Computed values

Calculations on an In vacancy near the interface of Al2O3 on In-terminated InP(001) (1.2 Å into the InP from interface 1, the upper cation-terminated (001) face of InP against Al2O3, at a site bonded to 2 O + 2 P) with HISS (remark: one site in one model; a metastable level in HSE06; the defect moves or rebonds away from this site; includes a wider rearrangement of the stack; not converged with the cell's size; a charge may be bound only by the small cell; the same calculation in HSE06 missed its lab check) yield an ε(+2/+1) − E_VBM, InP of 0.48 eV.
Calculations on an In dangling bond with two P and one O back bonds near the interface between HfO2 and In-terminated InP(001) (depth 1.0 Å in InP from interface 2, between its lower cation-terminated (001) face and HfO2) with TASK (remark: one site in one model; one charge is only metastable; the carrier is trapped on other atoms nearby; a charge may be bound only by the small cell; the same calculation in HSE06 failed its lab check on Si and SiC) yield an ε(+1/0) − E_VBM, InP of 1.95 eV.